Computed values

In2GaSe3, sheet, -0.5% uniaxial strain along a shortest lattice vector | PBEsol | transverse strain in the plane 0.139 %
HfZrSe4 (hafnium zirconium selenide), 2D form, uniaxially strained by -3% along a shortest lattice vector | PBEsol | transverse strain in the plane 0.549 %
YCI, sheet, +2% uniaxial strain along a shortest lattice vector | PBE | transverse strain in the plane -0.311 %
CoNiO4 (cobalt nickel oxide), 2D form, uniaxially strained by +2% along a shortest lattice vector | PBEsol | transverse strain in the plane -0.540 %